First-principles data

According to PET-OMat-S (machine-learned potential), the neutral Si vacancy (V(Si)) (site 3 of 3) in WTiSi3C5 in P3m1 (pure-element reservoirs, 40-atom supercell) has a formation energy of 4.9 eV.